crystal  system  theory  remark  result
an O vacancy near the interface of HfO2/SiO2 on Si0.75Ge0.25(001) strained to Si  2.6 Å into the amorphous SiO2 from interface 1, the upper (001) face of Si0.75Ge0.25 against SiO2, total charge 0, reaction: among the atoms of Si-Si + H2, a step that breaks H-H and forms Hf-O, Si-H and Si-H  r2SCAN+rVV10  one path at one site in one model; a more direct path may be much lower; not checked against measurements  backward barrier 3.81 eV
α-quartz SiO2(0001) with 9.7 geminal silanols per nm²  etch step (*O)2Si(OH)2 + HF(g) + HF(g) → (*O)SiF(OH)2 + *OH + HF(g) (HF breaking the Si-O back bond, with a second HF as the proton's relay), 1.44 nm² cell  HSE06-D3(BJ)//r2SCAN+rVV10  r2SCAN+rVV10 missed its lab check on barriers; a higher saddle may lie on the way; a lower path may exist; the saddle covers only a later part of the step; the saddle covers only part of the step  reverse reaction barrier with the products still adsorbed 0.59 eV
host O atom near the interface of a-HfO2 on a-InGaZnO4  0.7 Å into the amorphous HfO2 from interface 2, total charge +1, reaction: O-H → H on another O, sought towards the channel's middle  r²SCAN  one path at one site in one model; not checked against measurements  backward barrier 0.63 eV
Si dangling bond back-bonded to two Si and one O near the interface of the HfO2/SiO2/Si(001) stack  0.6 Å into the Si from interface 1, the upper (001) face of Si against SiO2, total charge 0, reaction: Si-H + H2O → Si-OH + H2  HISS  one path at one site in one model; the products have a lower arrangement; not checked against measurements  backward barrier 1.69 eV
O vacancy near the a-Al2O3/c-In2O3(001) (bixbyite) interface  7.2 Å into the bixbyite In2O3 from interface 2, total charge 0, reaction: the O vacancy + H2 → 2 H on its cations  HISS  one path at one site in one model; an end point may not be fully relaxed; not checked against measurements  backward barrier 1.62 eV
near-interface oxygen vacancy in a-SiO2/a-InGaZnO4, structural model 2  0.5 Å into the amorphous SiO2 from interface 2, total charge +1, reaction: H in the O vacancy → the vacancy + H on a nearby anion  HISS  one path at one site in one model; the products have a lower arrangement; the end differs between HSE06 and r2SCAN; not checked against measurements  backward barrier 0.87 eV; total-energy change from initial to final state 2.16 eV
dangling bond of O3≡Si• type near the SiO2/Si0.75Ge0.25(001) interface (Si0.75Ge0.25 strained to Si)  3.6 Å into the amorphous SiO2 from interface 2, total charge 0, reaction: Si-Cl + H2O → Si-OH + HCl  r²SCAN  one path at one site in one model; not checked against measurements  backward barrier 1.33 eV
As dangling-bond defect (two As–Ga back bonds, one As–Al) in the interfacial region of Al2O3 on As-terminated GaAs(001)  1.0 Å into the GaAs from interface 2, the lower As-terminated (001) face of GaAs against Al2O3, total charge 0, reaction: As• + H2O → As-OH + H  RPBE  one path at one site in one model; the released atom ends up bonded, not free; an end point may not be fully relaxed; more than one step, with one saddle converged; the products have a lower arrangement; not checked against measurements  backward barrier 0.00 eV
H-Si(100) surface (2×1, 1 H on each dimer atom)  etch step (*Si)2(*SiH)SiF + HF(g) + H2O(g) → (*Si)(*SiH)SiF2 + *SiH + H2O(g) (HF breaking the Si-Si back bond, with H2O as the proton's relay; biaxially strained by -2%), cell area 1.14 nm²  rev-vdW-DF2//r2SCAN+rVV10  r2SCAN+rVV10 missed its lab check on barriers; a higher saddle may lie on the way; the saddle covers only a later part of the step; the saddle covers only part of the step  E(TS) − E(adsorbed products) 1.39 eV
N dangling bond (backed by three Ga) near the interface of Si3N4 on the polar faces of Al0.25Ga0.75N  0.9 Å into the Al0.25Ga0.75N from interface 2, the N face, (000-1), of Al0.25Ga0.75N against Si3N4, total charge 0, reaction: N• + H2 → N-H + H  r2SCAN+rVV10  one path at one site in one model; the released atom ends up bonded, not free; not checked against measurements  backward barrier 1.06 eV
host O atom near the interface of a-Al2O3 on a-InGaZn4O7  1.3 Å into the amorphous Al2O3 from interface 2, total charge +1, reaction: O-H → H on another O, sought towards the channel's middle  r²SCAN  one path at one site in one model; the products have a lower arrangement; not checked against measurements  backward barrier 0.32 eV
Si4O5N2 on Si(001)  Si dangling bond (backed by three Si, a model of the Pb1 centre) near the interface, 1.0 Å into the Si from interface 2, total charge 0, reaction: Si• + H2O → Si-OH + H  HSE  one path at one site in one model; the bonds that change differ from those named; the released atom ends up bonded, not free; not checked against measurements  backward barrier 0.47 eV
otherwise H-covered Si0.25Ge0.75(001)-2×1  reaction Ge2H6(g) → GeH3* + GeH3* (dissociative adsorption) at the two atoms of one dimer (bare Si and bare Si), 2.51 nm² cell  r2SCAN+rVV10  this method missed its lab check on barriers; a lower path may exist; one random arrangement of the alloy; other bonds change too; the product isn't quite the equation's  reverse activation barrier E_a(rev) 1.42 eV
dimerized Si0.5Ge0.5(100)-(2×1) with all dimer atoms singly capped by chlorine  etch step (*Ge)SiCl3 → *GeCl + SiCl2(g) (SiCl2 leaving; once the site has reacted with 2 HCl), Si center with initial d(Si–Cl) = 2.03, 2.03, 2.04 Å and d(Si–Ge) = 2.43 Å, breaking both the 2.03 and 2.43 Å bonds, cell area 1.22 nm²  HSE06-D3(BJ)//r2SCAN+rVV10 with a ωB97M-V cluster correction  r2SCAN+rVV10 missed its lab check on barriers; includes the strain of a crowded layer; may include the relief of strain in an etched pit; one random arrangement of the alloy  E(TS) − E(adsorbed products) 0.73 eV
β-Si3N4(0001) with 6.0 NH2 and 6.0 NH per nm²  reaction N-H* + Si2Cl6 → N-Si(SiCl3)Cl2* + HCl (first ligand exchange; SiCl3 = trichlorosilyl), 1.50 nm² cell  ωB97M-V//r2SCAN+rVV10 with a CCSD(T) cluster correction  r2SCAN+rVV10 missed its lab check on barriers; other bonds change too  reverse activation barrier measured from the adsorbed final state 1.00 eV; overall kinetic barrier for reaction and desorption (largest cumulative climb between any state and a later one) 0.72 eV
a Si dangling bond (backed by three C) near the interface of SiO2 on 4H-SiC(1-100)  0.2 Å into the 4H-SiC from interface 1, total charge 0, reaction: Si• + H2 → Si-H + H  HISS  one path at one site in one model; the end was held apart, and is no minimum; a doubtful saddle; no saddle lies above both ends; the same calculation in HSE06 missed its lab check  backward barrier 0.00 eV
N dangling bond with three Al back bonds close to the interface of Al2O3 on (0001) Al0.25Ga0.75N  1.1 Å into the Al0.25Ga0.75N from interface 2, the N face, (000-1), of Al0.25Ga0.75N against Al2O3, total charge 0, reaction: N• + H2 → N-H + H  LC-ωPBE  one path at one site in one model; the H2 is bound to the site; the released atom ends up bonded, not free; a doubtful saddle; no saddle lies above both ends; not checked against measurements  backward barrier 0.89 eV
oxygen vacancy near the a-HfO2/a-In2O3 interface  2.0 Å into the amorphous HfO2 from interface 1, total charge +2, reaction: H in the O vacancy + H on a nearby anion → the vacancy + H2  HISS  one path at one site in one model; the H2 is bound to the site; the end is hardly a minimum; not checked against measurements  backward barrier 0.03 eV; total-energy change from initial to final state 1.11 eV
2Si+1Ga-backed N dangling-bond trap near Si3N4 on polar-face GaN  1.5 Å into the amorphous Si3N4 from interface 1, the Ga face, (0001), of GaN against Si3N4, total charge 0, reaction: N• + H2 → N-H + H  RPBE  one path at one site in one model; the released atom ends up bonded, not free; not checked against measurements  backward barrier 1.80 eV
Al2O3/Ge(001) interface with a nearby oxygen vacancy  0.4 Å into the amorphous Al2O3 from interface 1, the upper (001) face of Ge against Al2O3, total charge +1, reaction: H in the O vacancy → the vacancy + H on a nearby anion  HSE  one path at one site in one model; an end point may not be fully relaxed; may include a change elsewhere in the stack; more than one step, with one saddle converged; the path dips below its end; the products have a lower arrangement; not checked against measurements  backward barrier 0.61 eV
amorphous Si2N2O with 1.7 NH2, 3.4 OH and 3.4 NH per nm²  etch step (*NH)(*O)SiF2 + HF(g) + H2O(g) → (*O)SiF3···*NH2 + H2O(g) (HF adding across the Si-N back bond, with H2O as the proton's relay; once the site has reacted with 1 HF), at the Si that starts bonded to F at 1.58, F at 1.60, O at 1.62 and N at 1.68 Å, 1.18 nm² cell  rev-vdW-DF2//r2SCAN+rVV10  r2SCAN+rVV10 missed its lab check on barriers; a lower path may exist; its edge-sharing tetrahedra may be unusually reactive; one patch of a glass that a learned potential made; one site of one small amorphous model; other bonds change too; the surface is metastable, as it has a lower form  E(TS) − E(adsorbed products) 1.37 eV
regular Zn–O bond near the interface between amorphous InGa3Zn2O8 and amorphous HfO2 on top of it  0.3 Å into the amorphous HfO2 from interface 1, total charge 0, reaction: Zn-O + H2 → Zn-H + H-O  RPBE  one path at one site in one model; the bonds that change differ from those named; the end differs between HSE06 and r2SCAN; not checked against measurements  backward barrier 0.20 eV; total-energy change from initial to final state -0.15 eV
tetragonal SrTiO3(001) (clean, SrO-terminated)  etch step *Sr + *OH + HCl(g) → *Sr-Cl + H2O(g) (HCl turning OH into H2O, with its Cl going to Sr; once the site has reacted with 1 HCl), 1.21 nm² supercell  rev-vdW-DF2//r2SCAN+rVV10  not checked against measurements; a barrierless path may exist; a higher saddle may lie on the way; the saddle covers only a later part of the step; the saddle covers only part of the step  reverse reaction barrier with the products still adsorbed 1.48 eV
an O vacancy near the interface of amorphous Al2O3 on amorphous InGaZnO4  1.2 Å into the amorphous Al2O3 from interface 1, total charge +1, reaction: H in the O vacancy → the vacancy + H on a nearby anion  r²SCAN  one path at one site in one model; the products have a lower arrangement; not checked against measurements  backward barrier 0.81 eV